titanite-type CaGe2O5 (space group C2/c) by r²SCAN-L => calculated maximum gap around the Fermi energy 2.963 eV, calculated occupied-unoccupied gap 2.963 eV
Sc4Al4SO11 (space group P1), far pair by r²SCAN => calculated maximum gap around the Fermi energy 4.302 eV, calculated occupied-unoccupied gap 4.302 eV